{"formula": "MgZr4Rh5", "sg": "P4/mmm", "case": "(101) surface, 12.7 Å film", "xc": "SOGGA", "computed VBM–CBM gap [eV]": 0.00}
{"formula": "BiPTe", "sg": "Pnma", "xc": "DFT-r2SCAN", "computed VBM–CBM gap [eV]": 0.00}
{"formula": "AuLaZn₂ (001)", "sg": "Cmcm", "case": "13.5 Å film", "xc": "DFT-PBEsol", "computed VBM–CBM gap [eV]": 0.00}
{"formula": "Al₂Sc", "sg": "P6₃/mmc", "xc": "optB88-vdW", "computed VBM–CBM gap [eV]": 0.00, "experiment": "Al2Sc (C15 (Cu2Mg type), Fd-3m): band gap = 0 eV (a metal, no gap)"}
{"formula": "AsBrS", "sg": "P2₁/m", "case": "sheet, 2 layers", "xc": "HSE06+D3", "computed VBM–CBM gap [eV]": 2.10, "experiment": "bulk AsBrS (phase not stated): band gap = 2.5 eV (thermal gap from conductivity, conductivity versus temperature)"}
{"formula": "AgTbTe₂ (100)", "sg": "P4̄2₁m", "case": "3.5 Å film", "xc": "DFT-HSE06", "remark": "not the ground state", "computed VBM–CBM gap [eV]": 1.48}
{"formula": "CdHgSe₇TeZn₆", "sg": "Cm", "xc": "AM05", "computed VBM–CBM gap [eV]": 0.60}
{"formula": "La2RuPd", "sg": "Fm-3m", "case": "(110) surface, 10.1 Å film", "xc": "DFT-PBEsol", "computed VBM–CBM gap [eV]": 0.00}